Simulation summary

the reaction CH3C(CH3)O* → CH3CCH3* + O* on N/Ti-terminated TiN(100)
functional: optB88-vdW//rev-vdW-DF2
remark: the same calculation in rev-vdW-DF2 missed its lab check
activation energy (Ea) relative to the adsorbed reactant state: 0.73 eV
transition-state energy relative to the gas-phase reactant: -0.41 eV

the reaction NH2N* → NH2* + N* on Ru(10-11)
functional: optB88-vdW//rev-vdW-DF2
remark: the same calculation in rev-vdW-DF2 missed its lab check
activation energy (Ea) relative to the adsorbed reactant state: 0.50 eV